{"formula": "ScAu3", "sg": "I4/mmm", "xc": "DFT (r2SCAN)", "density [g/cm³]": 14.70, "energy above competing phases [meV/atom]": 50, "cohesive energy [eV/atom]": 4.22, "states at Fermi level [per eV per atom]": 0.40}
{"formula": "GaBiO2", "sg": "I-4m2", "xc": "DFT (r2SCAN)", "density [g/cm³]": 7.66, "cohesive energy [eV/atom]": 4.14, "states at Fermi level [per eV per atom]": 0.116}
{"formula": "ScBiS3", "sg": "Pnma", "xc": "DFT (r2SCAN)", "density [g/cm³]": 4.90, "energy above competing phases [meV/atom]": 8, "cohesive energy [eV/atom]": 4.32}
{"formula": "CdZnGeSiAs4", "sg": "I-4", "xc": "DFT (r2SCAN)", "density [g/cm³]": 5.15, "energy above competing phases [meV/atom]": 10, "cohesive energy [eV/atom]": 3.03}